Q: What does scalar-relativistic r2SCAN give for an isolated neutral P–Cs atom pair (lowest electronic state found, unrestricted calculation)?
A: The difference between the numbers of majority- and minority-spin electrons at 0.6 Å is 2, the difference between the numbers of majority- and minority-spin electrons at 0.7 Å is 4, the difference between the numbers of majority- and minority-spin electrons at 0.8 Å is 4, the difference between the numbers of majority- and minority-spin electrons at 0.9 Å is 4, the difference between the numbers of majority- and minority-spin electrons at 1 Å is 4 and the difference between the numbers of majority- and minority-spin electrons at 1.1 Å is 0.00.

Task: estimate the scalar-relativistic r2SCAN result for an isolated pair of neutral Mg and Co atoms (lowest electronic state found, spin-unrestricted).
Answer: difference between the numbers of majority- and minority-spin electrons at 1 Å 1, difference between the numbers of majority- and minority-spin electrons at 1.1 Å 1, difference between the numbers of majority- and minority-spin electrons at 1.2 Å 1, difference between the numbers of majority- and minority-spin electrons at 1.3 Å 1, difference between the numbers of majority- and minority-spin electrons at 1.8 Å 3 and difference between the numbers of majority- and minority-spin electrons at 2 Å 3

Task: estimate the scalar-relativistic Hartree-Fock result for an isolated neutral Cs–Lu atom pair (lowest electronic state found, unrestricted calculation) (remark: unlike r2SCAN's).
Answer: difference between the numbers of majority- and minority-spin electrons at 0.45 Å 2, difference between the numbers of majority- and minority-spin electrons at 0.5 Å 2, difference between the numbers of majority- and minority-spin electrons at 1.2 Å 4, difference between the numbers of majority- and minority-spin electrons at 1.3 Å 4, difference between the numbers of majority- and minority-spin electrons at 1.4 Å 4 and difference between the numbers of majority- and minority-spin electrons at 1.5 Å 4

Q: What does scalar-relativistic Hartree-Fock give for an isolated pair of neutral Ni and Ru atoms (lowest electronic state found, spin-unrestricted) (remark: unlike r2SCAN's)?
A: The difference between the numbers of majority- and minority-spin electrons at 1.5 Å is 4, the difference between the numbers of majority- and minority-spin electrons at 1.8 Å is 6 and the difference between the numbers of majority- and minority-spin electrons at 2 Å is 6.

Q: What does scalar-relativistic r2SCAN give for an isolated neutral Mg–Ti atom pair (lowest electronic state found, unrestricted calculation)?
A: The difference between the numbers of majority- and minority-spin electrons at 2.2 Å is 4, the difference between the numbers of majority- and minority-spin electrons at 2.4 Å is 4 and the difference between the numbers of majority- and minority-spin electrons at 2.6 Å is 4.

Task: estimate the scalar-relativistic r2SCAN result for an isolated neutral Ag–In atom pair (lowest electronic state found, unrestricted calculation).
Answer: difference between the numbers of majority- and minority-spin electrons at 0.9 Å 2, difference between the numbers of majority- and minority-spin electrons at 1 Å 2, difference between the numbers of majority- and minority-spin electrons at 1.1 Å 2, difference between the numbers of majority- and minority-spin electrons at 1.2 Å 2, difference between the numbers of majority- and minority-spin electrons at 1.3 Å 2 and difference between the numbers of majority- and minority-spin electrons at 1.4 Å 2

Q: What does scalar-relativistic r2SCAN give for an isolated pair of neutral Fe and Sb atoms (lowest electronic state found, spin-unrestricted)?
A: The difference between the numbers of majority- and minority-spin electrons at 0.7 Å is 3, the difference between the numbers of majority- and minority-spin electrons at 0.8 Å is 3, the difference between the numbers of majority- and minority-spin electrons at 0.9 Å is 1, the difference between the numbers of majority- and minority-spin electrons at 1 Å is 3, the difference between the numbers of majority- and minority-spin electrons at 1.1 Å is 3 and the difference between the numbers of majority- and minority-spin electrons at 1.2 Å is 1.

Q: What does scalar-relativistic MP2 give for an isolated neutral Cr–Y atom pair (lowest electronic state found, unrestricted calculation) (remark: less sure, as one determinant describes the pair poorly; unlike r2SCAN's)?
A: The difference between the numbers of majority- and minority-spin electrons at 1.6 Å is 1.

Task: estimate the scalar-relativistic PBE0 result for an isolated neutral Ir–Bi atom pair (lowest electronic state found, unrestricted calculation) (remark: unlike r2SCAN's).
Answer: difference between the numbers of majority- and minority-spin electrons at 0.5 Å 2

Task: estimate the scalar-relativistic Hartree-Fock result for an isolated neutral Na–S atom pair (lowest electronic state found, unrestricted calculation) (remark: unlike r2SCAN's).
Answer: difference between the numbers of majority- and minority-spin electrons at 0.125 Å 1, difference between the numbers of majority- and minority-spin electrons at 0.15 Å 1, difference between the numbers of majority- and minority-spin electrons at 0.25 Å 1 and difference between the numbers of majority- and minority-spin electrons at 0.45 Å 3

Task: estimate the scalar-relativistic r2SCAN result for an isolated neutral Sr–Tc atom pair (lowest electronic state found, unrestricted calculation).
Answer: difference between the numbers of majority- and minority-spin electrons at 1.4 Å 1, difference between the numbers of majority- and minority-spin electrons at 1.5 Å 1, difference between the numbers of majority- and minority-spin electrons at 1.6 Å 1, difference between the numbers of majority- and minority-spin electrons at 1.8 Å 1 and difference between the numbers of majority- and minority-spin electrons at 2 Å 3

Q: What does scalar-relativistic r2SCAN give for an isolated neutral Si–Se atom pair (lowest electronic state found, unrestricted calculation)?
A: The difference between the numbers of majority- and minority-spin electrons at 0.5 Å is 2, the difference between the numbers of majority- and minority-spin electrons at 0.6 Å is 2, the difference between the numbers of majority- and minority-spin electrons at 0.7 Å is 0.00, the difference between the numbers of majority- and minority-spin electrons at 0.8 Å is 0.00, the difference between the numbers of majority- and minority-spin electrons at 0.9 Å is 0.00 and the difference between the numbers of majority- and minority-spin electrons at 1 Å is 0.00.

Q: What does scalar-relativistic r2SCAN give for an isolated neutral P–Nb atom pair (lowest electronic state found, unrestricted calculation)?
A: The difference between the numbers of majority- and minority-spin electrons at 2 Å is 2.

Task: estimate the scalar-relativistic r2SCAN result for an isolated neutral Ne–Ge atom pair (lowest electronic state found, unrestricted calculation).
Answer: difference between the numbers of majority- and minority-spin electrons at 0.15 Å 0.00, difference between the numbers of majority- and minority-spin electrons at 0.2 Å 0.00, difference between the numbers of majority- and minority-spin electrons at 0.25 Å 2, difference between the numbers of majority- and minority-spin electrons at 0.3 Å 2, difference between the numbers of majority- and minority-spin electrons at 0.35 Å 2 and difference between the numbers of majority- and minority-spin electrons at 0.4 Å 2

Q: What does scalar-relativistic PBE0 give for an isolated pair of neutral Nb and Xe atoms (lowest electronic state found, spin-unrestricted) (remark: unlike r2SCAN's)?
A: The difference between the numbers of majority- and minority-spin electrons at 1.3 Å is 1, the difference between the numbers of majority- and minority-spin electrons at 1.5 Å is 3 and the difference between the numbers of majority- and minority-spin electrons at 1.6 Å is 3.

Q: What does scalar-relativistic r2SCAN give for an isolated pair of neutral Cr and Au atoms (lowest electronic state found, spin-unrestricted)?
A: The difference between the numbers of majority- and minority-spin electrons at 1.3 Å is 3, the difference between the numbers of majority- and minority-spin electrons at 1.4 Å is 5, the difference between the numbers of majority- and minority-spin electrons at 1.5 Å is 5, the difference between the numbers of majority- and minority-spin electrons at 1.6 Å is 5, the difference between the numbers of majority- and minority-spin electrons at 1.8 Å is 5 and the difference between the numbers of majority- and minority-spin electrons at 2 Å is 5.